Simulation summary

Zr4TlC3 (P63/mmc), face: (0 0 1), rich: Tl | r2SCAN | surface energy of the most stable (001) termination in the Tl-rich limit 1.00 J m⁻² | Φ of the (001) surface (lowest-energy termination, Tl-rich limit) 4.39 eV